Calculated properties

Sc$_4$SnN$_3$ in P6$_3$/mmc was studied in a learned potential, on slabs that it relaxed and DFT didn't, where its average surface energy of the equilibrium crystal shape from slabs relaxed with a machine-learned potential rather than DFT equals 1.875 J/m², its Wulff area fraction of the main facet family from slabs relaxed with a machine-learning potential but not with DFT equals 44 %, its Wulff shape flatness (MLIP-relaxed slabs, no DFT relaxation) equals 1, its elongation of the Wulff polyhedron based on surface slabs relaxed by a machine-learned force field instead of DFT equals 1.22 and its ECS sphericity from MLFF-relaxed slabs without DFT relaxation equals 0.94.
RuNbO$_4$ in Cmmm was studied in a learned potential, on slabs that it relaxed and DFT didn't, where its average surface energy of the equilibrium crystal shape from slabs relaxed with a machine-learned potential rather than DFT equals 1.477 J/m², its Wulff area fraction of the main facet family from slabs relaxed with a machine-learning potential but not with DFT equals 24 %, its Wulff shape flatness (MLIP-relaxed slabs, no DFT relaxation) equals 1.31, its elongation of the Wulff polyhedron based on surface slabs relaxed by a machine-learned force field instead of DFT equals 1.02 and its ECS sphericity from MLFF-relaxed slabs without DFT relaxation equals 0.94.